r2SCAN+SOC predicts that Sc2Ge2Te5 in P-3m1, trigonal (remark: doubtful: it includes the strain energy of another functional's geometry) has a formation energy of -0.74 eV per atom.

MACE-MPA-0+D3(BJ) (machine-learned potential) gives Cu2GaBS4 in I-4, tetragonal a formation energy of -0.55 eV per atom.

MACE-MPA-0 (machine-learned potential) predicts that GeZnO2 in Pmn2_1, orthorhombic has a formation energy of -1.28 eV per atom.

PET-OMat-S (machine-learned potential) predicts that InBSb2 in P3m1, trigonal has a formation energy of 0.43 eV per atom.

revPBE gives BaSrHf2O6 in P4/mmm (remark: doubtful: it includes the strain energy of another functional's geometry) a formation energy of -3.20 eV per atom.

SevenNet-0 (machine-learned potential) predicts that Hf6TaC7 in R-3m has a formation energy of -0.96 eV per atom.

MACE-MPA-0 (machine-learned potential) gives Mn3Fe3Zr2N2 in P-4m2 a formation energy of -0.32 eV per atom.

PBEsol gives MnFePt2 in I-4m2, tetragonal (remark: not the ground state) a formation energy of -0.18 eV per atom.

SevenNet-0 (machine-learned potential) predicts that KCuIn in F-43m, cubic has a formation energy of 0.27 eV per atom.

r2SCAN+D3(BJ) predicts that GaBiTe4 in P2/m, monoclinic (remark: doubtful: it includes the strain energy of another functional's geometry) has a formation energy of 0.00 eV per atom.

MACE-MPA-0 (machine-learned potential) gives CuBiO2 in R-3m, rhombohedral a formation energy of -0.68 eV per atom.

TPSS gives BaCdPF in P4/nmm, tetragonal (remark: doubtful: it includes the strain energy of another functional's geometry) a formation energy of -1.84 eV per atom.

PBE+D3(BJ) gives In2Ga6Se5S3 in P3m1, trigonal a formation energy of -0.57 eV per atom.

PBEsol gives CdSnPBi in R3m, rhombohedral (remark: doubtful: it includes the strain energy of another functional's geometry) a formation energy of 0.04 eV per atom.

PBE predicts that NbMoN2 in P-3m1, trigonal (remark: doubtful: it includes the strain energy of another functional's geometry) has a formation energy of -0.71 eV per atom.

PBE predicts that ScAl5WO12 in P1 has a formation energy of -2.80 eV per atom.